According to TASK, ZrPtGe [F-43m, #216] has a computed Eg,dir^TASK − Eg,fund^TASK of 1.00 eV. According to r²SCAN, CsCo2P2 [I4/mmm] has a square root of the Fermi-surface average of v_F² of 4.47 10⁵ m/s, an a-axis plasma frequency of 3.80 eV, an intraband plasma frequency for b-axis polarisation of 3.80 eV, a plasma frequency for light polarized along c of 0.92 eV and a ratio of the second-smallest to the smallest plasma frequency of 4.1. At the r²SCAN level, L10 NiCu shows a shear modulus μ of 71 GPa and a Young's modulus of 189 GPa. Experiment gives Cu0.5Ni0.5 (alloy, Fm-3m) a Young's modulus of 200 GPa (film, homogeneous annealed foil, (111) texture, in-plane, microtensile test). At the r²SCAN level, the Si15As11 (102) surface [P2/m, #10] (remark: may be polar) shows a surface energy per unit area of 0.29 J/m².